DFT results

- Sn<sub>2</sub>Ge<sub>5</sub>Si<sub>9</sub> (P1), neutral Si-site vacancy (site 4 of 9), 32-atom supercell, elemental reference states: PBEsol formation energy 1.40 eV
- SrCaZnP<sub>2</sub> (Cmc2<sub>1</sub>), Lu-for-Sr substitution, site fraction 1/6: HSE06 theoretical widest gap near the Fermi level 1.405 eV, theoretical gap between filled and empty levels 0.000 eV
- ScInN<sub>2</sub> (11-20) surface (P3m1), d<sub>slab</sub> = 7.1 Å: N12 ionization potential 4.26 eV
- Cd<sub>4</sub>HgS<sub>4</sub>Se (P1), Sb-for-S substitution (site 4 of 4), site fraction 1/16: LDA (remark: doubtful: the moment doesn't fit the electron count, so bands are partly filled on this k-mesh) net spin moment of the cell 0.521 μB, largest spin moment on one atom 0.189 μB
- YRhPdZn (110) surface (F-43m), d<sub>slab</sub> = 6.8 Å: HSE06 (remark: doubtful: it includes the strain energy of another functional's geometry) surface energy 1.17 J/m²
- BaAlSiH (P3m1): SCAN0 median energy of the optical transitions 4.296 eV
- Ta2Mo (I4/mmm): r2SCAN volume 17.1 Å³ per atom
- CaPb<sub>2</sub>Te<sub>3</sub> (10-10) surface (P-3m1), d<sub>slab</sub> = 11.8 Å: HISS theoretical band gap 1.54 eV
- Hf<sub>3</sub>Co<sub>2</sub>Cu (P4/mmm), Fe-for-Cu substitution, site fraction 1/4: BEEF-vdW density of states within about 0.4 eV of the Fermi level 0.832 states/eV per atom, spin polarisation near the Fermi level 6.90 %, net spin moment of the cell 6.234 μB, largest spin moment on one atom 0.977 μB
- barium calcium tantalate (P-3m1), W-for-Ta substitution, site fraction 1/6: vdW-DF2 net spin moment of the cell 0.999 μB, largest spin moment on one atom 0.571 μB
- MgSnO<sub>2</sub> (Pmm2), isolated sheet, 1-layer: r2SCAN+rVV10 formation energy -1.89 eV per atom
- Ba<sub>2</sub>Ag<sub>2</sub>Sn (C2/c): r2SCAN+D3(BJ) theoretical band gap 0.00 eV
- Ru<sub>3</sub>Co (0001) surface (P6<sub>3</sub>/mmc), d<sub>slab</sub> = 8.3 Å: mBEEF work function 5.13 eV
- MgB<sub>2</sub>C<sub>2</sub> (001) surface (Pnnm), d<sub>slab</sub> = 5.5 Å: r2SCAN surface energy 2.57 J/m²
- YScIr<sub>6</sub>B (F-43m): r2SCAN density 16.17 g/cm³, mean distance to the nearest neighbour 2.269 Å, lattice constant a 8.108 Å, mean distance from Sc to its 12 nearest neighbours 2.868 Å, mean distance from Y to its 12 nearest neighbours 2.868 Å
- La<sub>3</sub>Fe<sub>2</sub>B<sub>2</sub>N<sub>3</sub> (100) surface (I4/mmm), d<sub>slab</sub> = 7.3 Å: r2SCAN+rVV10 work function 2.71 eV
- Ti<sub>2</sub>Pd<sub>2</sub>InBi (110) surface (I-42d), d<sub>slab</sub> = 8.8 Å: PBEsol surface energy 1.55 J/m²
- MgSc<sub>2</sub>Zn (P4mm), neutral Mg-site vacancy, 32-atom supercell, elemental reference states: PET-OMat-S (machine-learned potential) formation energy 1.48 eV
- Rb<sub>2</sub>CuTaSe<sub>4</sub> (010) surface (Fddd), d<sub>slab</sub> = 6.9 Å: r2SCAN+SOC (remark: doubtful: it includes the strain energy of another functional's geometry) surface energy 0.21 J/m²
- Ba3AlO5 (I4/mcm), Rb substituting for Ba (10-fold site), 1 in 24: SevenNet-l3i5 (machine-learned potential) substitution energy 3.92 eV
- YbBi<sub>2</sub>O<sub>4</sub>I (P4/mmm), N-for-O substitution, site fraction 1/16: GAM density of states within about 0.4 eV of the Fermi level 0.625 states/eV per atom
- BeCu2I4 (I-42m), (101) surface, 10.5 Å film: PBEsol ionization potential 5.27 eV
- ZrTiPd (001) surface (P4/nmm), d<sub>slab</sub> = 10.5 Å: PBEsol work function 4.16 eV
- Pt<sub>3</sub>Ga (101) surface (I4/mcm), d<sub>slab</sub> = 6.7 Å: r2SCAN (remark: doubtful: the cells may differ in a second way, such as a distortion that only some of them made, so their differences needn't come from the stated change) shortest distance between two atoms 2.525 Å